First-principles data

## LiBaBi (space group P6_3/mmc, no. 194)
LDA results
Debye temperature Θ_D from the average sound velocity: 207.7 K

## TaSiC2 (space group R3m, no. 160)
PBEsol results
Debye temperature Θ_D from the average sound velocity: 493.8 K